Calculated properties

α-cristobalite SiO2(101) with 4.9 single silanols per nm², band of the Si-O stretch of OH bonded to Si (mixed with the bend of OH bonded to Si; motion of the slab's own bonds; the lower in wavenumber of 2 such; 7 modes per cell), 1.6 nm² cell; HSE06-D3(BJ) (remark: not checked against measurements); infrared band strength per cell for out-of-plane polarisation: 14 km/mol